First-principles data

| compound | space group | system | method | valence band maximum below the vacuum level [eV] |
|---|---|---|---|---|
| Mo5Se8Te2 | - | sheet | DFT (PBEsol) | 5.21 |
| LaCuO3 | Ama2 | (010) surface, 19.0 Å film | r²SCAN+rVV10 | 4.87 |